formula  symmetry  case  theory  remark  result
Re2O5(SO4)2  Pba2  -  r²SCAN+rVV10 and r²SCAN  -  largest longitudinal component of the piezoelectric stress tensor in any direction 0.22 C/m2; highest longitudinal piezoelectric charge constant d 10.6 pC/N; largest shear piezoelectric strain coefficient 9.9 pC/N; absolute value of the hydrostatic piezoelectric modulus dh 6.9 pC/N; longitudinal g_max 303 mV m/N; maximum k_t² 5.6 %
CuF₄Ni  Cmmm  -  r²SCAN+U and HSE06  has imaginary modes  clamped-ion dielectric permittivity ε(∞) 2.51; RI 1.58; birefringence δ 0.026; electronic zero-frequency reflectivity R(0) 0.051; electronic contribution to the polarizability 5.32 Å³ per formula unit; frequency of the highest polar LO mode 589 1/cm
N₄SiSnZn₂  Pmn2₁  300 K  DFT (r2SCAN)  -  100 × F_cubic/F_harmonic at classical thermal displacements 14; percentage contribution of four-phonon processes to the scattering of heat-carrying phonons 4; percentage contribution of tunneling to thermal conductivity 0.00
D022 NbAl3  I4/mmm  -  DFT (r2SCAN)  without LO-TO splitting  maximum zone-center phonon frequency (no LO-TO splitting) 366 1/cm
beta-calcium tetraborate  -  -  DFT (r2SCAN)  -  powder d_eff 0.85 pm/V; largest nonlinear optical coefficient d with fundamental and second harmonic polarised in the same direction 1.43 pm/V; Miller's delta 0.102 pm/V
BiOPSr₄  I4mm  -  r²SCAN+rVV10 and r²SCAN  -  C11 93.4 GPa; C12 27.4 GPa; C13 23.5 GPa; C33 79.9 GPa; C44 27.7 GPa; C66 34.1 GPa
Cu2CdSiS4  I-42m  at 600 K  DFT (r2SCAN)  -  upper cut-off frequency enclosing 50% of the integrated spectral thermal conductivity κ(ω) 32 1/cm; upper cut-off frequency enclosing 90% of the integrated spectral thermal conductivity κ(ω) 63 1/cm
ZnP2  Pna21  electrons  HSE06 with spin–orbit coupling  -  peak thermoelectric power factor per relaxation time at 300 K 9.8 ×10¹⁰ W/(m K² s); peak thermoelectric power factor per relaxation time at 600 K 27 ×10¹⁰ W/(m K² s); peak thermoelectric power factor per relaxation time at 900 K 44 ×10¹⁰ W/(m K² s)
MgSe₂Zn  Pmc2₁  -  r²SCAN+rVV10  -  F_vib including zero-point energy at 50 K 31 meV atom⁻¹; F_vib including zero-point energy at 100 K 27 meV atom⁻¹; F_vib including zero-point energy at 200 K 7 meV atom⁻¹; F_vib including zero-point energy at 298 K -24 meV atom⁻¹; F_vib including zero-point energy at 600 K -161 meV atom⁻¹; F_vib including zero-point energy at 1000 K -401 meV atom⁻¹
Pd2AgZn  P4/mmm  -  DFT (r2SCAN)  -  plasma frequency 6.6 eV; root-mean-square Fermi velocity 1.04 ×10⁶ m/s; Fermi-level density of states g(EF) summed over spin 0.23 per eV per atom; electron-phonon coupling strength 0.11; transport electron-phonon coupling constant 0.11; median phonon energy weighted by α_tr²F(ω)/ω 14 meV
Al₂Hf₆Pt  P6̄2m  -  PBEsol with spin–orbit coupling  -  ΔSC 0.75 meV; relative width of the superconducting gap distribution 89 %; London penetration depth λL 76 nm; coherence length in the superconducting state 47 nm; γ (with electron-phonon mass enhancement) 39 mJ/(K² mol of formula units); Fermi-level density of states g(EF) summed over spin 0.92 per eV per atom
Lu3ScO6  R-3  -  DFT (r2SCAN)  -  frequency of the strongest IR mode 344 1/cm; intensity of the strongest IR band 2624 km/mol; total IR intensity 8233 km/mol; frequency of the highest polar LO mode 654 1/cm
Ag₂Ba₂PSb  P6̄m2  -  r²SCAN+rVV10  -  rms displacement of Ba along c at 298 K 0.098 Å; rms vibrational amplitude of barium in a direction perpendicular to c at 298 K 0.105 Å; rms displacement of Ag along c at 298 K 0.126 Å; rms vibrational amplitude of silver in a direction perpendicular to c at 298 K 0.111 Å; rms displacement of Sb along c at 298 K 0.129 Å; rms vibrational amplitude of antimony in a direction perpendicular to c at 298 K 0.088 Å
Ca₂SnTe₃  Immm  -  r²SCAN+rVV10 and r²SCAN  -  average LO phonon energy 17 meV
Ba₂FFeO₃  P4/nmm  600 K  r²SCAN+U  -  κL 2.1 W/(m·K); κ_lat without phonon-isotope scattering 2.1 W/(m·K); lattice thermal conductivity at a crystallite size of 100 nm 1.8 W/(m·K); lattice heat diffusivity 0.86 mm²/s; volumetric heat capacity at constant volume 2.51 MJ/(m³ K); heat-capacity-weighted anharmonic phonon linewidth as a percentage of frequency 7.9
α-magnesium dichloride  -  -  r²SCAN+rVV10  -  average frequency weighted by the Mg partial VDOS 246 1/cm; average frequency weighted by the Cl partial VDOS 184 1/cm
Al2GeSe  I-42d  -  DFT (r2SCAN)  -  largest phonon frequency in the Brillouin zone 414 1/cm; frequency of the uppermost LO branch as q → 0 414 1/cm; average phonon wavenumber 218 1/cm; ΘD from the first moment of the phonon DOS 418 K; width of the widest forbidden frequency range between phonon bands 42 1/cm; vibrational energy at 0 K 40.5 meV atom⁻¹
MoO₄VZn  C2/c  -  r²SCAN+U and HSE06  -  clamped-ion dielectric permittivity ε(∞) 5.24; ε_ion 6.48; RI 2.29; birefringence δ 0.261; electronic zero-frequency reflectivity R(0) 0.154; electronic contribution to the polarizability 11.1 Å³ per formula unit
NiIn2GeO6  R3  -  r²SCAN+U  without LO-TO splitting  maximum zone-center phonon frequency (no LO-TO splitting) 663 1/cm
ReSTe  F4̄3m  -  DFT (r2SCAN)  -  largest longitudinal component of the piezoelectric stress tensor in any direction 0.08 C/m2; highest longitudinal piezoelectric charge constant d 0.7 pC/N; largest shear piezoelectric strain coefficient 1.2 pC/N; absolute value of the hydrostatic piezoelectric modulus dh 0.0 pC/N; longitudinal g_max 5.1 mV m/N; maximum k_t² 0.0 %
platinum(IV) sulfide (PtS₂)  R3̄m  -  r²SCAN+rVV10  -  average on-site harmonic force constant for platinum 357 N/m; average on-site harmonic force constant for sulfur 178 N/m
Ge₂Mg₆Si  Immm  -  DFT (r2SCAN)  without LO-TO splitting  maximum zone-center phonon frequency (no LO-TO splitting) 317 1/cm
Cs₂Pd₃S₄  Fmmm  hole transport  r²SCAN with spin–orbit coupling  The undoped crystal's own electrons and holes change the coefficient by 10 μV/K or more up to 10¹⁸ per cm³ at 900 K, and the second set's often at heavier doping and lower temperature too. Those values hang on the gap, and on giving electrons and holes the same relaxation time. r2SCAN usually makes a gap too narrow. HSE06 gives these bands a gap of 2.35 eV  thermopower at 900 K for a doping level of 1e+18 cm⁻³ 724 uV/K; thermopower at 900 K for a doping level of 1e+19 cm⁻³ 618 uV/K; thermopower at 900 K for a doping level of 1e+20 cm⁻³ 421 uV/K; thermopower at 900 K for a doping level of 1e+21 cm⁻³ 226 uV/K
BS₃Tl  P2₁/c  -  DFT (r2SCAN)  -  dNN(B–S) 1.91 Å; dNN(Tl–S) 3.17 Å